Calculated properties

Crystal  Symmetry  Case  Theory  Result
CaAl12Si4O27  P-3  -  HSE06  calculated energy gap 7.57 eV
Cu3GeTa3O11  R-3c  -  r2SCAN+U  theoretical density 8.14 g/cm³
Se8S  C2  (201) slab  r²SCAN  surface energy per unit area 0.09 J m⁻²
Cs2CaHgF6  Fm-3m  (210) slab  r2SCAN+rVV10  surface energy per unit area 0.64 J m⁻²